Within detailed balance with unit sticking on r²SCAN+rVV10//rev-vdW-DF2, AlH2I adsorbate on NiAl(100), Al-terminated (remark: the same calculation in rev-vdW-DF2 missed its lab check on binding energies) is found to have a log₁₀ of the desorption rate coefficient in s⁻¹ at 200 °C of -15.6, a log₁₀ of the desorption rate coefficient in s⁻¹ at 300 °C of -9.9 and a log₁₀ of the desorption rate coefficient in s⁻¹ at 400 °C of -5.9. Within LAK with a full core hole on r²SCAN geometries, an O atom (neighbours Ga at 1.85 Å (which has 4 O), In at 2.09 Å (5 O), In at 2.14 Å (5 O)) in amorphous mixed oxide of indium, gallium and zinc in the atomic proportions 2:3:1 (defect-free, quenched sample 7, 1 eV broadening, energy scale calibrated to ZnO's measured peak) (remark: such values missed their lab check; a learned potential made the glass) is found to have an energy of the 5th of 5 peaks in the oxygen K-edge X-ray absorption spectrum of 545.8 eV. Within HSE06 ΔSCF on r²SCAN+rVV10 geometries, a surface O atom (bonded to 2 H and Zn; donating 2 H bonds to O; 0.6 Å above the adsorbate-free surface's top heavy atom) beside intact adsorbed HfCl4 on hydroxylated (0001) slab of wurtzite ZnO (bridging OH: 5.6 nm⁻²) (coverage 0.92 per nm²) (remark: its lab check passed, but had no case like this; the slab has an unscreened polarization field; the slab's own field lowers the top's lines by roughly 0.2 eV against the substrate's; a bond of the surface opens) is found to have an O 1s BE (vs. E_vac of the adsorbate-free surface, one-point calibration to experiment) of 535.80 eV and a ΔBE(O 1s) vs. the substrate peak of 2.69 eV. a free-standing (001) film of 6 cation layers cut from polar orthorhombic (Pca21) HfO2 (polar axis c, with 2 H2O taken up on each face per 26 Å² cell, faces named by its polarization as cut) was studied in r²SCAN+rVV10 (remark: not checked against measurements; the film left that phase as it relaxed, and what it became depends on the search; sensitive to the arrangement of H; the k-mesh can miss a band edge), where its surface ionization energy at the positive end of the polarization equals 4.89 eV and its ionization potential (IP) of the negative polar face equals 5.34 eV. the aqueous conversion of [Zr(C3H6NO3)(OH)3(H2O)] (distorted octahedral, singlet, ligand bound by 1 amine N and 1 carboxyl O, protonated at alcohol O) to [Zr(C3H6NO3)(OH)3] (octahedral, singlet, ligand bound by 1 alcohol OH, 1 amine N and 1 carboxyl O, protonated at coordinated alcohol O) (balanced by liquid water; ligand, in any protonation state: L-serinate) was studied in PBE0-D3(BJ)/SMD//B3LYP-D4 with no outer waters (remark: not checked against measurements), where its standard-state Gibbs free energy change (25 °C) equals -1.8 kJ/mol. Within r2SCAN, an O atom (bonded to 3 In and 1 Zn; 3.69 Å from the defect) at an O vacancy (charge 0; the missing O was bonded to 4 In; nearest metals In at 1.8 Å, In at 1.9 Å, In at 1.9 Å, In at 3.6 Å and In at 3.7 Å) in amorphous mixed oxide of indium, gallium and zinc in the atomic proportions 5:1:3 (remark: such values missed their lab check; a learned potential made the glass) is found to have a nuclear quadrupole coupling constant C_Q of ¹⁷O of 1.06 MHz and an EFG asymmetry parameter η of 0.81. The band of the antisymmetric stretch of H bonded to Mo and Si (mixed with the symmetric stretch of H bonded to Mo and Si; 2 modes per cell) at the reacting site after the step SiH4 → SiH3* + H* on Mo(110) with no preadsorbed species (1.1 nm² cell) was studied in rev-vdW-DF2 (remark: not checked against measurements; the product may have lower forms), where its IIR per cell (E ⊥ surface) equals 2.9 km/mol. Within HSE06, Ge-site Ru in tetragonal GeO2 (charge +1, spin 3/2, about D2h symmetry, nucleus: Ru with 6 O at 1.91 to 1.94 Å, part of the defect and with the most spin) is found to have a N↑ − N↓ in the atom's Voronoi cell of 2.100 electrons, an integrated s spin density inside the atomic PAW sphere of 0.010 electrons, a net p-electron spin within the atom's projector augmented-wave sphere of 0.007 electrons and a d-projected spin magnetization within the atom's PAW sphere of 2.075 electrons. The band of the antisymmetric C-H stretch of CH3 bonded to three Ru (2 modes per cell) at the reacting site after the step SiMe3* → SiMe2* + Me* (earlier: SiMe3(NMe2) dissociates at its bond to NMe2) on Ru(0001) with no preadsorbed species (1.0 nm² cell) was studied in rev-vdW-DF2 (remark: the product may have lower forms), where its average interatomic distance in the bonds that stretch equals 1.124 angstrom. Within RPBE + harmonic transition-state theory on rescaled r²SCAN geometries and vibrations, Ar migration by the interstitial mechanism in Mo3Al [Pm-3n] (remark: not checked against measurements; most of the impurity would be trapped at vacancies, so a measured diffusivity would be lower) is found to have a log10 of the diffusion coefficient in m²/s at 100 °C of -12.5, a log10 of the diffusion coefficient in m²/s at 400 °C of -10.0, a log10 of the diffusion coefficient in m²/s at 800 °C of -8.8, an activation energy for diffusion from the Arrhenius slope at 400 °C of 0.42 eV and a log₁₀[D₀/(m² s⁻¹)] at 400 °C of -6.8. the aqueous cleavage of the Ge-Ge bond of GeH(OH)2-GeH3 (a cluster model of germanium) by HF2⁻ with NH4⁺ (3 further explicit waters, etchant at 1 mol/L, its parts already together, associative path) was studied in ωB97M-V/SMD//B3LYP-D4 (remark: this method missed its lab check; ωB97M-V's barriers for Ge and SiGe are far above those from measured etch rates), where its gas-phase electronic energy component of the Gibbs free energy of activation at 25 °C equals 60.6 kJ/mol, its implicit solvation contribution to the free energy barrier at 25 °C equals 12.2 kJ/mol, its ZPE correction to the activation free energy at 25 °C equals 5.8 kJ/mol, its thermal contribution to the activation enthalpy (excluding zero-point energy) at 25 °C equals -1.7 kJ/mol and its entropic contribution (−TΔS‡) to the Gibbs free energy of activation at 25 °C equals 55.8 kJ/mol. Within PBEsol ΔSCF on HSE06 geometries, an O atom (bonded to 3 Ga at 1.88 to 1.91 Å; 2.7 Å from the defect's centre; 1.0 Å into the β-Ga2O3 from the interface) at interstitial H (charge -1; 1.1 Å into the amorphous Al2O3 from the interface) in a stack of amorphous-Al2O3/β-Ga2O3(-201) stack (remark: atoms' shifts narrowly missed their lab check; one small model of the interface; the glass has partly ordered) is found to have a shift in O 1s binding energy relative to the average O 1s line in pristine β-Ga2O3 of -0.84 eV, an initial-state part of the O 1s shift (relative to the mean line inside the β-Ga2O3 without the defect) of -1.04 eV and a final-state (screening) part of the O 1s shift (relative to the mean line inside the β-Ga2O3 without the defect) of 0.20 eV. the reaction Ru(C6H6)* → Ru(cyclo[CCHCHCHCHCH])* + H* on Ru/Si-terminated CsCl-type RuSi(110) precovered with 14.4 Si per nm² (0.97 nm² cell) was studied in r²SCAN+rVV10//rev-vdW-DF2 (remark: the same calculation in rev-vdW-DF2 missed its lab check on clean surfaces' barriers; the surface itself rearranges; the barrier may be too low, as DFT didn't follow the whole path), where its Ea from the adsorbed reactant equals 1.77 eV and its reverse barrier height, Eb,rev, from products at infinite separation on the surface equals 1.46 eV. Within HSE06, N interstitial near the amorphous Al2O3/amorphous InGaZn4O7 interface (1.7 Å into the amorphous InGaZn4O7 from interface 1, bonded to 1 Al + 2 O at charge +3, bonded to 1 O + 3 Zn at charge -1) (remark: one site in one model; a metastable level; the glass itself may hold the carrier; its depth differs with its charge; this method missed its lab check; includes rebonding) is found to have an energy of the vertical 0 → +1 charge transition level measured from the valence band edge of amorphous InGaZn4O7 of 0.70 eV, a relaxation energy after the vertical transition from charge 0 to +1 of 1.57 eV and a configuration coordinate displacement ΔQ for the +1/0 transition of 22.8 amu^½ Å. A C atom (in C5H2F6O2; bonded to H and 2 C) of reacted hexafluoroacetylacetone (enol) (turned into C5H3F6O3 (with OH from the slab, on Ge)) on Ge(100)-(2×1) with one OH and one H coadsorbed on each dimer in a non-alternating arrangement along the row (coverage 0.78 per nm²) was studied in PBEsol ΔSCF on r²SCAN+rVV10 geometries (remark: its lab check passed, but had no case like this; other products may be lower), where its C 1s BE (vs. E_vac of the adsorbate-free surface, one-point calibration to experiment) equals 289.49 eV. A Mg–vacancy defect pair (Mg_Ga–V_P) in GaP (gallium phosphide) (in its lowest form at each charge) was studied in HSE06 (remark: not checked against measurements), where its (0/-1) charge transition level above the VBM at -1.5% hydrostatic volume change equals 1.424 eV, its (0/-1) charge transition level above the VBM at +1.5% hydrostatic volume change equals 1.514 eV, its charge transition level ε(0/-1) relative to the VBM at -2% biaxial strain in the (001) plane, most favorable defect orientation equals 1.190 eV, its charge transition level ε(0/-1) relative to the VBM at +2% biaxial strain in the (001) plane, most favorable defect orientation equals 1.348 eV, its thermodynamic transition level (0/-1) relative to the valence band maximum, uniaxial stress along [110] giving -1% strain, energetically preferred orientation equals 1.360 eV and its thermodynamic transition level (0/-1) relative to the valence band maximum, uniaxial stress along [110] giving +1% strain, energetically preferred orientation equals 1.425 eV.